crystal; symmetry; method; bulk density of states at the Fermi level [states/(eV atom)]
purple plague (AuAl₂); Fm-3m; r²SCAN; 0.292